gas-phase reaction Hf(GeH3)Cl3 → HfCl3 + GeH3
functional: a collision-limit estimate on ωB97M(2)//PBE0-D3(BJ)
remark: not checked against measurements
log10 of the upper limit to the high-pressure-limit rate constant (s⁻¹) at 200 °C: -10.2
log10 of the upper limit to the high-pressure-limit rate constant (s⁻¹) at 300 °C: -5.3
log10 of the upper limit to the high-pressure-limit rate constant (s⁻¹) at 400 °C: -1.8

methylated amorphous SiO$_2$ with 2.8 × 10¹⁴ Si-CH$_3$/cm² and 1.4 × 10¹⁴ OH/cm² (SiOCH model), reaction Hthd → thd* + H* (by O-H scission, opening one of the surface's Si-O bonds; Hthd = 2,2,6,6-tetramethyl-3,5-heptanedione (enol)), 1.45 nm² cell, gas at 10 Pa
functional: transition-state theory on optB88-vdW//r2SCAN+rVV10
remark: r2SCAN+rVV10 missed its lab check on sticking probabilities; one patch of a glass that a learned potential made; the slab may have a lower form; with estimated vibrations
log10 of the surface reaction rate constant relative to the adsorbed state, k in s⁻¹, T = 250 °C: -5.4

clean (0001) surface of ruthenium, NH3 adsorbed on a full inhibitor layer of bis(dimethylamino)dimethylsilane (bound by SiMe2(NMe2)2 → SiC6H17N2* + ½ H2; 1.9 per nm²), 1.57 nm² cell
functional: transition-state theory on optB88-vdW//r2SCAN+rVV10
remark: r2SCAN+rVV10 missed its lab check on layers' densities and losses; the reference surface relaxed to a lower form
log10 of the molecular desorption rate constant in s⁻¹ at 150 °C: 12.3

hydroxylated monoclinic ZrO2(-111), with 4.5 bridging OH per nm², carrying the product of O-H* + RuCp2 → O-Ru(C5H5)* + CpH, reaction Ru(C5H5)* + H2 → RuH* + CpH, 1.33 nm² cell
functional: r2SCAN+rVV10
remark: the precursor's own reaction is doubtful
newly formed Ru-H bond length in the product: 1.59 Å

Sc substitutional at the Mo site of freestanding single-layer 2H-MoS$_2$
functional: HSE06 hybrid DFT
remark: such sites, shapes and spins missed their lab check
overall spin moment when the charge is -2: 1 Bohr magnetons
distance from Sc to the nearest S atom, charge state q = -2: 2.50 Å
Bader (QTAIM) charge of the Sc atom, q = -2: 1.71 e

Ta(SH)$_4$⁺ + SH dissociation channel of isolated Ta(SH)$_5$⁺
functional: ωB97M-V//ωB97X-D3(BJ)
remark: not checked against measurements
ΔE$_{diss}$(0 K): 0.92 eV

reaction AsBr$_2$(g) + e⁻ → AsBr⁻(g) + Br(g)
functional: PBE0-D3(BJ)//ωB97X-D3(BJ)
remark: not checked against measurements
reaction threshold energy from thermochemistry at 0 K: 1.34 eV

amorphous MoO$_3$ with 4.1 OH/nm² (model of the native oxide on Mo), full inhibitor layer of butylphosphonic acid (bound by BuPO3H2 + OH* → PC4H10O3* + H2O), 1.46 nm² cell, 3.4 molecules per nm²
functional: r2SCAN+rVV10
remark: one patch of a glass that a learned potential made; sensitive to the site; some protons have moved
maximum pinhole diameter after loss of the most weakly bound molecule: 2.6 Å
surface coverage θ from the molecules' van der Waals radii: 0.94
largest opening diameter: 1.7 Å
mean thickness of the molecular layer, from the surface to each molecule's top atom: 4.7 Å